Task: estimate the DFT-r2SCAN result for ThCr2Si2-type SrCo2Si2 (space group I4/mmm) (+1% biaxial strain in the (001) plane, other dimensions held) (remark: without LO-TO splitting).
Answer: highest phonon wavenumber at q = 0 (without LO–TO splitting) 389 cm⁻¹

Task: estimate the HSE06+D3(BJ) result for ScInSb2Se6 (space group Pm).
Answer: computed energy band gap 0.3 eV